Calculated properties

## single Ta atom on freestanding 1T-TiS2 monolayer with one S vacancy in the top S layer
r²SCAN+rVV10 results
remark: not checked against measurements; the atom pulls one of the sheet's from its place; assumes that the spin changes freely
out-of-plane migration barrier through the layer, starting at the deepest site: 1.77 eV

## one Ga adatom on unsupported graphene with a tri-vacancy
rev-vdW-DF2 on r²SCAN+rVV10 geometries results
remark: not checked against measurements; the path didn't fully converge; leaving the opening costs more
out-of-plane migration barrier through the layer, starting at the deepest site: 1.51 eV

## Fe adatom on freestanding O-doped divacancy graphene with 4 O atoms substituted at the vacancy edge
r²SCAN+rVV10 results
remark: not checked against measurements; a lower path may be missing; assumes that the spin changes freely; a lower state that displaces an atom of the sheet isn't counted
out-of-plane migration barrier through the layer, starting at the deepest site: 1.46 eV

## one Mo atom on suspended single-layer 1H-MoTe2 with one O substituting for Te on the upper side
HSE06+rVV10 on r²SCAN+rVV10 geometries results
remark: not checked against measurements
out-of-plane migration barrier through the layer, starting at the deepest site: 4.06 eV

## Ir on free-standing pristine 1L 1H-MoS2 under +6% biaxial strain (tensile)
rev-vdW-DF2 on r²SCAN+rVV10 geometries results
remark: not checked against measurements
out-of-plane migration barrier through the layer, starting at the deepest site: 1.41 eV

## single Sn atom on freestanding monolayer 1H-MoS2 with a V_Mo defect
HSE06+rVV10 on r²SCAN+rVV10 geometries results
remark: not checked against measurements; leaving the opening costs more
out-of-plane migration barrier through the layer, starting at the deepest site: 2.34 eV

## one Ni atom on free-standing single-layer 1T-PtSe2 with one Pt atom removed
HSE06+rVV10 on r²SCAN+rVV10 geometries results
remark: not checked against measurements; a much deeper state that heals the lattice may be missing; a lower state that displaces an atom of the sheet isn't counted
out-of-plane migration barrier through the layer, starting at the deepest site: 1.34 eV

## single Ru adatom on a free-standing pristine 1T-PtSe2 monolayer
rev-vdW-DF2 on r²SCAN+rVV10 geometries results
remark: not checked against measurements; may not be converged
out-of-plane migration barrier through the layer, starting at the deepest site: 1.42 eV

## one Sn atom on suspended single-layer 1T-SnS2 with a closest-spaced pair of V_S, one per face
RPBE on r²SCAN+rVV10 geometries results
remark: not checked against measurements
out-of-plane migration barrier through the layer, starting at the deepest site: 1.54 eV

## Co single atom on pristine GaSe monolayer, free-standing
RPBE on r²SCAN+rVV10 geometries results
remark: not checked against measurements
out-of-plane migration barrier through the layer, starting at the deepest site: 1.42 eV

## single In adatom on a free-standing pristine 1T-PtSe2 monolayer
HSE06+rVV10 on r²SCAN+rVV10 geometries results
remark: not checked against measurements
out-of-plane migration barrier through the layer, starting at the deepest site: 2.07 eV

## Ti single atom on pristine InSe monolayer, free-standing
rev-vdW-DF2 on r²SCAN+rVV10 geometries results
remark: not checked against measurements; the highest hop lies on one face, not in the crossing; assumes that the spin changes freely; a lower state that displaces an atom of the sheet isn't counted
out-of-plane migration barrier through the layer, starting at the deepest site: 1.01 eV

## single Mn atom on freestanding monolayer 1H-MoTe2 with a V_Mo defect
rev-vdW-DF2 on r²SCAN+rVV10 geometries results
remark: not checked against measurements; leaving the opening costs more
out-of-plane migration barrier through the layer, starting at the deepest site: 5.33 eV

## one Rh atom on free-standing graphene with a divacancy whose 4 rim atoms are replaced by N and O in turn
HSE06+rVV10 on r²SCAN+rVV10 geometries results
remark: not checked against measurements; leaving the opening costs more
out-of-plane migration barrier through the layer, starting at the deepest site: 1.65 eV

## one W atom on suspended single-layer 1T-TiS2 with a closest-spaced pair of V_S, one per face
RPBE on r²SCAN+rVV10 geometries results
remark: not checked against measurements; the empty opening is metastable; assumes that the spin changes freely; a lower state that displaces an atom of the sheet isn't counted
out-of-plane migration barrier through the layer, starting at the deepest site: 1.91 eV

## one Li atom on free-standing monolayer 1H-WS2 with one W vacancy
r²SCAN+rVV10 results
remark: not checked against measurements; leaving the opening costs more
out-of-plane migration barrier through the layer, starting at the deepest site: 0.75 eV

## one tungsten atom on an unsupported, defect-free monolayer of 1H-WSe2
r²SCAN+rVV10 results
remark: not checked against measurements; assumes that the spin changes freely; a lower state that displaces an atom of the sheet isn't counted
out-of-plane migration barrier through the layer, starting at the deepest site: 1.99 eV

## Ru single atom on pristine GaS monolayer, free-standing
HSE06+rVV10 on r²SCAN+rVV10 geometries results
remark: not checked against measurements; the highest hop lies on one face, not in the crossing
out-of-plane migration barrier through the layer, starting at the deepest site: 3.50 eV

## one Zr atom on free-standing monolayer h-BN with a single B vacancy whose 3 rim atoms are replaced by O
rev-vdW-DF2 on r²SCAN+rVV10 geometries results
remark: not checked against measurements; the highest hop lies on one face, not in the crossing; assumes that the spin changes freely
out-of-plane migration barrier through the layer, starting at the deepest site: 1.75 eV

## one Nb atom on free-standing pristine monolayer 1H-MoTe2
RPBE on r²SCAN+rVV10 geometries results
remark: not checked against measurements; the top is a crossing of two electronic states; assumes that the spin changes freely
out-of-plane migration barrier through the layer, starting at the deepest site: 3.49 eV

## single Mo adatom on a free-standing pristine 1T-PtS2 monolayer
RPBE on r²SCAN+rVV10 geometries results
remark: not checked against measurements
out-of-plane migration barrier through the layer, starting at the deepest site: 2.08 eV

## one Cr atom on suspended single-layer 1T-PtS2 with a closest-spaced pair of V_S, one per face
rev-vdW-DF2 on r²SCAN+rVV10 geometries results
remark: not checked against measurements; may not be converged; the empty opening is metastable; the highest hop lies on one face, not in the crossing; leaving the opening costs more; a lower state that displaces an atom of the sheet isn't counted
out-of-plane migration barrier through the layer, starting at the deepest site: 0.89 eV

## isolated Cr atom on free-standing monolayer 1H-MoS2 containing a tilt grain boundary of misorientation angle 21.8° made of 5- and 7-membered rings with S-S homoelemental bonds
HSE06+rVV10 on r²SCAN+rVV10 geometries results
remark: not checked against measurements; assumes that the spin changes freely; leaving the opening costs more
out-of-plane migration barrier through the layer, starting at the deepest site: 1.42 eV

## In atom adsorbed on divacancy-defective free-standing graphene
r²SCAN+rVV10 results
remark: not checked against measurements; leaving the opening costs more
out-of-plane migration barrier through the layer, starting at the deepest site: 0.95 eV

## one Ta atom on free-standing monolayer 1H-NbS2 with one S vacancy in the upper face
r²SCAN+rVV10 on rev-vdW-DF2 geometries results
remark: not checked against measurements; noisy, as this method makes the sheet falsely magnetic
out-of-plane migration barrier through the layer, starting at the deepest site: 1.85 eV

## single Ni atom on freestanding monolayer 1H-MoTe2 with a V_Mo defect
r²SCAN+rVV10 results
remark: not checked against measurements; assumes that the spin changes freely
out-of-plane migration barrier through the layer, starting at the deepest site: 0.21 eV

## one Pt atom on free-standing monolayer GaSe with one Se vacancy in the upper face
RPBE on r²SCAN+rVV10 geometries results
remark: not checked against measurements; the path crosses beside the opening
out-of-plane migration barrier through the layer, starting at the deepest site: 3.43 eV

## one W atom on free-standing monolayer 1T-PtS2 with two S vacancies, one in each face and as close as they can be
r²SCAN+rVV10 results
remark: not checked against measurements; the empty opening is metastable; a lower state that displaces an atom of the sheet isn't counted
out-of-plane migration barrier through the layer, starting at the deepest site: 0.43 eV